Calculated properties

At the DFT (r2SCAN) level, an O atom (bonded to 1 In and 2 Ga; 3.77 Å from the defect) at an O vacancy (charge +2; the missing O was bonded to 3 In and 1 Ga; nearest metals In at 2.1 Å, Ga at 2.3 Å, In at 2.5 Å, In at 3.0 Å and Ga at 3.3 Å) in amorphous InGaZnO4 (a-InGaZnO4) (remark: not checked against measurements; a learned potential made the glass; includes a lasting rearrangement of the glass; without the cell's charged background, about 0.2 eV higher per unit of positive charge; with the core hole its sign may differ) shows an initial-state oxygen 1s core-electron binding energy minus its mean value in the film without defects of 0.26 eV and an initial-state ΔBE(O 1s) vs. the same atom without the defect of 0.02 eV.